First-principles data

crystal, symmetry, system, functional, remark, result
Cu4 Lu3 Si4, No. 71, "structure optimized with r2SCAN, axes chosen so that c > b > a", PBEsol, -, ballistic conductance per unit area across the (001) plane 0.198 ×10¹⁵ S/m²; ballistic conductance per unit area across the (100) plane 0.335 ×10¹⁵ S/m²; ballistic conductance per unit area across the (010) plane 0.248 ×10¹⁵ S/m²; ballistic conductance per unit area across the (110) plane 0.331 ×10¹⁵ S/m²; ballistic conductance per unit area across the (101) plane 0.327 ×10¹⁵ S/m²; ballistic conductance per unit area across the (011) plane 0.251 ×10¹⁵ S/m²
HF + GeCl₃(OGeH₃) → GeFCl₃ + GeH₃(OH) (in water), -, "1 M in pure H2O, no dissociation, no explicit solvent waters", LC-ωPBE-D3(BJ)/SMD//B3LYP-D4, checked against only a few measurements; the continuum hydrates HF too weakly, ΔG_rxn at 25 °C 1.0 kJ mol⁻¹
"SiMe3(NMe2) adsorbed on Si(111), with one H on each top Si atom", -, "non-dissociative adsorption, θ = 0.87 nm⁻²", r2SCAN+rVV10, -, shortest nonbonded N···H distance between adsorbate N and surface H 2.38 Å
anatase TiO2 with 3 Sc for Ti and 1 interstitial Sc in 16 formula units, -, "lowest arrangement found, stress-free, space group P1, the ideal anatase cell's axes a ≤ b", LDA, not checked against measurements; includes local shifts around the defects, avg. Ti polar shift ∥ a 0.003 Å; b component of the average Ti polar displacement 0.009 Å; c component of the average Ti polar displacement 0.006 Å
beta-Ga₂O₃, -, "C(O)–C(O), charge -1, spin 1/2, on the O site with 3 Ga at a mean 1.87 Å and the O site with 3 Ga at a mean 1.87 Å, about C2h symmetry, nucleus: O with 3 Ga at 1.83 to 1.96 Å, 3.18 Å from the atom with the most spin, mean of 4 alike", r2SCAN on HSE06 geometries, -, electric quadrupole interaction constant eQV_zz/h of O-17 4.87 MHz; Voronoi atomic spin population ρ 0.006 electrons
Ca4Ti3O10, P21/c, -, PBEsol, the same calculation in r2SCAN+rVV10 missed its lab check; the Ruddlesden-Popper cell can't hold tilts that may lower it, total (electronic + ionic) dielectric constant (at 0 K) 160.0
"indium gallium oxide (amorphous, 1 In per 1 Ga)", -, "O atom (bonded to 3 In and 1 Ga; 3.01 Å from the defect) at interstitial H (charge +1; as a hydroxyl; nearest metals Ga at 2.4 Å, In at 2.6 Å, Ga at 2.9 Å, In at 3.0 Å and In at 3.2 Å)", LAK on r2SCAN geometries, such values missed their lab check; a learned potential made the glass, ¹⁷O quadrupole coupling constant (C_Q) 2.04 MHz
Au, No. 225, "unsupported (111) film with a thickness of 0.48 nm, made, 2 monolayers", RPBE on rescaled r2SCAN geometries, not checked against measurements, "excess energy with respect to bulk at 0 K 0.240 eV per atom; energy relative to bulk, normalised to the nominal surface area (T = 0 K) 0.50 J m⁻²"
"SiH₃CH₃_ad → SiH₂CH₃_ad + H_ad on IrSi (011) (Si-terminated, axes b < a < c)", -, -, rev-vdW-DF2, not checked against measurements, reaction energy at infinite separation of the adsorbed species -1.56 eV
α-quartz SiO₂, No. 154, "As(Si)–C(Si), charge +1, atom: O with 1 As at 1.62 Å, 1.6 Å from the defect", HSE06 ΔSCF on r2SCAN geometries, such values missed their lab check, O 1s binding energy shift with respect to the pristine bulk -0.62 eV
InGaZnO₄ in the amorphous phase, -, "O atom (bonded to 1 In, 1 Ga and 1 Zn; to 1 In, 1 Ga and 2 Zn without the defect; 2.69 Å from the defect) at an O vacancy holding one H (charge -1; as H on metal; the missing O was bonded to 1 In, 1 Ga and 1 Zn; nearest metals Zn at 2.0 Å, In at 2.1 Å, Ga at 2.2 Å, Ga at 2.6 Å and Ga at 2.9 Å)", LAK on r2SCAN geometries, "such values missed their lab check; a learned potential made the glass; it may ionize in a larger cell; metals trap two of the electrons, and in HSE06 such forms are almost never as stable as charge +1; the sign means little, as η is near 1", ¹⁷O quadrupole coupling constant (C_Q) 3.10 MHz
gaseous SiCl3, -, name: silicon trichloride, PBE0-D3(BJ)//ωB97X-D3(BJ), this method's mean absolute error is over its lab check's limit, electron affinity E(optimized neutral) − E(optimized anion) 2.79 eV
Pbcn ZrO₂ (010) slab in vacuum (8 cation layers), -, "Miller indices referred to a 5.0 × 5.6 × 5.2 Å cell, clean surface", HSE06 on r2SCAN+rVV10 geometries, "not checked against measurements; the Pbcn crystal isn't quite a minimum; the film left that phase as it relaxed, and what it became depends on the search", "surface excess energy per unit area relative to the parent crystal, averaged over both sides 1.192 J m⁻²; ΔE_tot w.r.t. the bulk P21/c phase 354.5 meV per cation; magnitude of the vacuum potential step across the slab 0.00 eV"
Rh, No. 225, Bi substituting for Rh at an intrinsic stacking fault (ISF) on (111), PBEsol on r2SCAN geometries, not checked against measurements, segregation energy at the site closest to the fault plane (negative = bound) -0.095 eV
the reaction Mo((CH3)3CN)2Cl2* + B* → Mo((CH3)3CN)2Cl* + BCl* on Mo(110), -, -, rev-vdW-DF2, "the barrier may be far too high, as the path may not begin at the reactant's lowest pose", r(Mo···Cl) of the scissile bond in the transition structure 3.62 Å; Cl-B separation at the saddle point for the nascent bond 2.26 Å; TS imaginary mode frequency with a frozen slab (absolute value) 177 cm⁻¹; transition-state net Bader charge of the adsorbate -2.76 e; change in forward activation energy on including zero-point energy -0.07 eV
vapor-phase ZrF(NH₂) splitting into neutral ZrF and NH₂ fragments, -, -, B2GP-PLYP-D3(BJ)//ωB97X-D3(BJ), not checked against measurements; a ground state's spin is unsure; spin-contaminated, 0 K bond dissociation energy 4.30 eV
an O vacancy in amorphous In-Ga oxide (In:Ga = 2:1), -, mean over samples, HSE06, a learned potential made the glass; not checked against measurements, "long-range diffusion barrier relative to the most stable site, q = +2 1.33 eV"
cyclo[C(CH2CH3)CH2CH2CH2CH] adsorbed on Ni-terminated δ-Ni2Si(100) (axes b < a < c), -, -, rev-vdW-DF2, -, ΔE_ZPE upon adsorption -0.02 eV; Bader charge on the adsorbate (net) -0.07 e; adsorption-induced work function shift Δφ for a surface area of 1.05 nm² per adsorbate -0.91 eV; top harmonic vibrational frequency of the adsorbed species 3067 cm⁻¹
cadmoselite (CdSe), -, "Li(Cd), using elemental reference phases for the atomic chemical potentials", r2SCAN+rVV10 with HSE06 band edges, not checked against measurements, formation energy ΔEf with the Fermi level at the center of the bandgap -0.23 eV; equilibrium charge state for a mid-gap Fermi level -1 e
"gallium zinc oxide (amorphous, 5 Ga per 1 Zn)", -, "Ga atom (bonded to 5 O; 3.88 Å from the defect) at an O vacancy (charge +2; the missing O was bonded to 2 Ga and 2 Zn; nearest metals Ga at 2.2 Å, Ga at 2.4 Å, Zn at 2.5 Å, Zn at 2.7 Å and Ga at 3.0 Å)", HSE06 on r2SCAN geometries, such values missed their lab check; a learned potential made the glass; includes a lasting rearrangement of the glass, nuclear quadrupole coupling constant C_Q of ⁷¹Ga 4.7 MHz
aqueous [Zn(CH4N2S)(H2O)5]²⁺, -, "octahedral, singlet, ligand bound by 1 S; ligand, in any protonation state: thiourea", ωB97M-V/SMD//B3LYP-D4 with no outer waters, -, WBI(Zn–S_ligand) 0.25; lowest Zn–OH2 Wiberg bond index 0.09; greatest Zn–Ow Wiberg index among the water ligands 0.10
CHCCHCCH adsorbed on Ru(0001), -, -, rev-vdW-DF2, this method missed its lab check, formation energy ΔEf with respect to gaseous CH₄ and H₂ 4.47 eV
reaction CoCp(CO)* → Co(CO)* + (Cp)* on Co(0001), -, -, rev-vdW-DF2, this method puts whole depositions too far uphill, reaction energy at infinite separation of the adsorbed species 0.38 eV
Al1 Au1, No. 11, "0.2 at.% excess Al, monoclinic angle β = 92°", r2SCAN + transition-state theory with r2SCAN vibrations, this method missed its lab check on diffusion in compounds; a lower path may exist, Arrhenius activation energy at 300 °C of the net-transport (not tracer) diffusivity of whole formula units (across (001)) 1.96 eV; log10 of the net-transport (not tracer) diffusivity of whole formula units in cm²/s at 100 °C (across (001)) -25.5; log10 of the net-transport (not tracer) diffusivity of whole formula units in cm²/s at 300 °C (across (001)) -17.5; log10 of the net-transport (not tracer) diffusivity of whole formula units in cm²/s at 400 °C (across (001)) -14.9; pre-exponential factor D0 for net-transport (not tracer) diffusion of whole formula units across (001) 0.6 cm²/s; activation volume of the net-transport (not tracer) diffusivity of whole formula units (across (001)) 0.89 atomic volumes
monoclinic HfO₂, -, Ir(Hf), r2SCAN, the spin is unsure, "number of unpaired spins in charge state +3 2; number of unpaired spins in charge state 0 1; number of unpaired spins in charge state -1 0.0; number of unpaired spins in charge state -3 0.0; local magnetic moment on the Ir atom in charge state +3, within its PAW sphere 0.88 Bohr magnetons; local magnetic moment on the Ir atom in charge state 0, within its PAW sphere 0.72 Bohr magnetons"
CCHCHCC(C)O adsorbed on Ir(111), -, -, rev-vdW-DF2, this method missed its lab check, "formation energy (gas-phase references: CH₄, H₂O, H₂) 7.01 eV"
body-centered cubic Mg, -, at the r2SCAN equilibrium geometry, r2SCAN, the lattice has imaginary phonons at 295 K in one or more functionals, ballistic conductance per unit area across the (001) plane 0.801 ×10¹⁵ S/m²; ballistic conductance per unit area across the (110) plane 0.822 ×10¹⁵ S/m²; ballistic conductance per unit area across the (111) plane 0.832 ×10¹⁵ S/m²
reaction Co(acac)2(g) + Al(C2H5)3(g) → CoAl(s) + 6 C2H4(g) + 4 CO(g) + 5/2 H2(g), -, acac: acetylacetonate, optB88-vdW//rev-vdW-DF2, "this method missed its lab check, putting depositions too far uphill", "electronic energy change of the reaction, ΔE 8.04 eV; ΔrG at 200 °C, pi = 1 bar for every gas -0.36 eV; ΔrG at 300 °C, pi = 1 bar for every gas -1.88 eV; ΔrG at 400 °C, pi = 1 bar for every gas -3.38 eV"
Cl substituting for Ti at the metastable form of the coincidence interface of C54 TiSi2(001) with N-terminated wurtzite AlN(000-1), -, "solute coverage of one atom per 0.79 nm², surface unit cells matched 4:9, relative rotation 0.1°, 2.5% and 1.9% strain on AlN, a < b < c setting", r2SCAN, "not checked against measurements; an idealized interface, with no sites tried inside the AlN; the clean interface may be only metastable; a lower, rearranged form isn't counted; the conductor would break within itself first", "bulk-to-free-surface segregation energy of a substitutional solute, bulk TiSi₂ to TiSi₂ fracture surface (negative ⇒ segregation favoured) -6.52 eV"
wurtzite-type Ga₀.₇₅Sc₀.₂₅N with yttrium substituted on 4.17% of the cation sites, -, "fully relaxed, single Ga₃₄Sc₁₂Y₂N₄₈ SQS", r2SCAN+rVV10, -, "effective coordination of Ga atoms 4.0; d_mean(Ga), bond length 1.958 Å; effective coordination of Sc atoms 4.0; d_mean(Sc), bond length 2.080 Å; effective coordination of Y atoms 4.0; d_mean(Y), bond length 2.207 Å"
vapor-phase Bi(SiH₃)₂ splitting into neutral Bi(SiH₃) and SiH₃ fragments, -, -, B2GP-PLYP-D3(BJ)//ωB97X-D3(BJ), not checked against measurements, 0 K bond dissociation energy 2.00 eV
"fluorinated alpha-Al₂O₃(0001), 15.3 F/nm²", -, "ligand transfer F* + TiCl4 → Cl* + TiFCl3, which hands Cl to a top Al atom (originally bonded to 3 O and 3 F), 1.37 nm² surface cell", HSE06-D3(BJ)//r2SCAN+rVV10, not checked against measurements; a surface atom is also pulled from its site; the product has a lower form, ΔE (separated reactants → separated products) 2.84 eV; E_des(product) 1.48 eV